wurtzite-derived Mg2SbN3 / diffusion Monte Carlo on cohesion (with LDA's fixed nodes) / diffusion Monte Carlo cohesive energy 3.96 eV per atom
Y4Zr3O12 [P-1] / diffusion Monte Carlo on cohesion (with LDA's fixed nodes) / diffusion Monte Carlo cohesive energy 7.51 eV per atom
MgSi2P2S2 [Fdd2, #43] / diffusion Monte Carlo on cohesion (with LDA's fixed nodes) / diffusion Monte Carlo cohesive energy 4.10 eV per atom
LiAlB4C4 [C2/m, #12] / diffusion Monte Carlo on cohesion (with LDA's fixed nodes) / diffusion Monte Carlo cohesive energy 6.14 eV per atom
SbSiTe3 [R-3, #148] / diffusion Monte Carlo on cohesion (with LDA's fixed nodes) / diffusion Monte Carlo cohesive energy 3.02 eV per atom
dilithium acetylide [Immm, #71] / diffusion Monte Carlo on cohesion (with LDA's fixed nodes) / diffusion Monte Carlo cohesive energy 4.73 eV per atom
Zn2PN3 [Cmc2_1, #36] / diffusion Monte Carlo on cohesion (with LDA's fixed nodes) / diffusion Monte Carlo cohesive energy 4.01 eV per atom
NaI [P63/mmc] / diffusion Monte Carlo on cohesion (with LDA's fixed nodes) / diffusion Monte Carlo cohesive energy 2.71 eV per atom [measured: NaI (Fm-3m): cohesive energy 2.6 eV per atom (from formation heats)]
Sb(TeO3)Cl [R32, #155] / diffusion Monte Carlo on cohesion (with LDA's fixed nodes) / diffusion Monte Carlo cohesive energy 3.44 eV per atom
Ca3AsP [Pnma, #62] / diffusion Monte Carlo on cohesion (with LDA's fixed nodes) / diffusion Monte Carlo cohesive energy 3.59 eV per atom
rutile magnesium difluoride / diffusion Monte Carlo on cohesion (with LDA's fixed nodes) / diffusion Monte Carlo cohesive energy 4.97 eV per atom [measured: cohesive energy 1471 kJ/mol (atomization energy of the solid, per formula unit)]
(ClF6)(BF4) [P4/n] / diffusion Monte Carlo on cohesion (with LDA's fixed nodes) / diffusion Monte Carlo cohesive energy 2.57 eV per atom
B3O3N [P6_3/mmc, #194] / diffusion Monte Carlo on cohesion (with LDA's fixed nodes) / diffusion Monte Carlo cohesive energy 6.62 eV per atom
andalusite (Al2SiO5) / diffusion Monte Carlo on cohesion (with LDA's fixed nodes) / diffusion Monte Carlo cohesive energy 6.47 eV per atom
B4C [Cc] / diffusion Monte Carlo on cohesion (with LDA's fixed nodes) / diffusion Monte Carlo cohesive energy 6.48 eV per atom [measured: B4C (R-3m): cohesive energy 3020 kJ/mol]
lithium borocarbide [P6_3/mmc, #194] / diffusion Monte Carlo on cohesion (with LDA's fixed nodes) / diffusion Monte Carlo cohesive energy 5.53 eV per atom
RbH2SeI [Pmma, #51] / diffusion Monte Carlo on cohesion (with LDA's fixed nodes) / diffusion Monte Carlo cohesive energy 2.58 eV per atom
aluminium thiophosphate [P-42c, #112] / diffusion Monte Carlo on cohesion (with LDA's fixed nodes) / diffusion Monte Carlo cohesive energy 3.82 eV per atom
Be4As2Te [P42/nmc] / diffusion Monte Carlo on cohesion (with LDA's fixed nodes) / diffusion Monte Carlo cohesive energy 3.35 eV per atom
boron subarsenide [Pmna, #53] / diffusion Monte Carlo on cohesion (with LDA's fixed nodes) / diffusion Monte Carlo cohesive energy 5.61 eV per atom
Ba2SbI [R-3m, #166] / diffusion Monte Carlo on cohesion (with LDA's fixed nodes) / diffusion Monte Carlo cohesive energy 3.65 eV per atom
α-tristrontium phosphate [R-3m, #166] / diffusion Monte Carlo on cohesion (with LDA's fixed nodes) / diffusion Monte Carlo cohesive energy 5.83 eV per atom
K3BI6 [C2/m] / diffusion Monte Carlo on cohesion (with LDA's fixed nodes) / diffusion Monte Carlo cohesive energy 2.70 eV per atom
scandium sesquioxide [R-3c, #167] / diffusion Monte Carlo on cohesion (with LDA's fixed nodes) / diffusion Monte Carlo cohesive energy 7.05 eV per atom [measured: Sc2O3 (Ia-3): cohesive energy 7.07 eV per atom (heats of formation)]
cubic boron monoarsenide [F-43m, #216] / diffusion Monte Carlo on cohesion (with LDA's fixed nodes) / diffusion Monte Carlo cohesive energy 4.67 eV per atom
MgZr(SO4)3 [R3c, #161] / diffusion Monte Carlo on cohesion (with LDA's fixed nodes) / diffusion Monte Carlo cohesive energy 4.96 eV per atom
Ca2ZrS4 [Cmmm, #65] / diffusion Monte Carlo on cohesion (with LDA's fixed nodes) / diffusion Monte Carlo cohesive energy 5.13 eV per atom
Li2BaI4 [I422] / diffusion Monte Carlo on cohesion (with LDA's fixed nodes) / diffusion Monte Carlo cohesive energy 3.20 eV per atom
calcium dicarbide [I4/mmm, #139] / diffusion Monte Carlo on cohesion (with LDA's fixed nodes) / diffusion Monte Carlo cohesive energy 5.87 eV per atom
rhombohedral tetraaluminium tricarbide / diffusion Monte Carlo on cohesion (with LDA's fixed nodes) / diffusion Monte Carlo cohesive energy 5.53 eV per atom
MgBe2H6 [C2/c, #15] / diffusion Monte Carlo on cohesion (with LDA's fixed nodes) / diffusion Monte Carlo cohesive energy 2.64 eV per atom
Be2TeSe [I-42d, #122] / diffusion Monte Carlo on cohesion (with LDA's fixed nodes) / diffusion Monte Carlo cohesive energy 3.67 eV per atom